monoclinic Ti2V2CN in Pm, monoclinic; DFT-PBEsol (remark: doubtful: it relaxed to a cell whose proportions differ from the given one's by over 8%); longitudinal acoustic velocity (polycrystalline average): 8.199 km s⁻¹; vt (polycrystal): 4.463 km s⁻¹; elastic-constant Debye temperature TD: 659.2 K
PtNiCoAl3 in P4mm; r²SCAN-L; heat of formation: -0.7 eV/atom
cubic RuMnNb2 in Fm-3m, cubic; rMS-RPBEl; heat of formation: -0.2 eV/atom
tetragonal SnHgCuAuS4 in I-4, tetragonal; r²SCAN+SOC (remark: doubtful: so small a gap may close between the k-points); theoretical electronic band gap: 0.1 eV
YRu2GeSi in Fmm2; AM05; mean density of states in a window of roughly ±0.4 eV centred on EF: 0.534 states/eV per atom
monoclinic ZrHfS4 in P2/m, monoclinic; r²SCAN+D3(BJ); theoretical electronic band gap: 1.2 eV
tetragonal Sn2TiZr5 in I4/mmm, tetragonal, +1.5% shear strain between [001] and [110]; DFT-PBEsol; min. optical phonon freq. at Γ (imag. as negative): 29.27 cm-1
MgMnPt4Au2N2 in I4/mmm; PET-OMat-S (machine-learned potential) (remark: not the ground state); G_Hill: 33.32 GPa; E_VRH: 93.78 GPa; C11: 219.1 GPa; C12: 197.2 GPa; C13: 124.1 GPa; C33: 209.4 GPa